Simulation summary

When Nb2Pt2Ag5Pd3 (Cm) is calculated with r2SCAN+rVV10+SOC, the E_form is -0.15 eV atom⁻¹.